Calculated properties

diamond cubic Si, complex of substitutional In and an interstitial Fe atom, q = +1, S = 2, approx. Cs point group; r2SCAN on HSE06 geometries; net unpaired spin on all iron atoms combined: 2.70 electrons; net unpaired spin on all indium atoms combined: 0.09 electrons; net unpaired spin on all silicon atoms combined: 1.22 electrons
hexagonal GaN, complex of Fe replacing Ga and a vacancy on the Ga sublattice, charge state -3, total spin 5/2, approximate point group C1; hybrid DFT (HSE06); net unpaired spin on all iron atoms combined: 4.07 electrons; net unpaired spin on all gallium atoms combined: 0.11 electrons; net unpaired spin on all nitrogen atoms combined: 0.82 electrons
anatase O2Ti, Fe replacing Ti, -2 charge state, S = 2, approximate D2d symmetry; hybrid DFT (HSE06); net unpaired spin on all iron atoms combined: 3.75 electrons; net unpaired spin on all oxygen atoms combined: 0.29 electrons; net unpaired spin on all titanium atoms combined: -0.04 electrons
beta-Si3N4 [P63/m], Fe on Si's site, charge 0, spin 2, about Cs symmetry; PBEsol on HSE06 geometries (remark: the ground state is unsure); net unpaired spin on all iron atoms combined: 2.99 electrons; net unpaired spin on all nitrogen atoms combined: 0.85 electrons; net unpaired spin on all silicon atoms combined: 0.15 electrons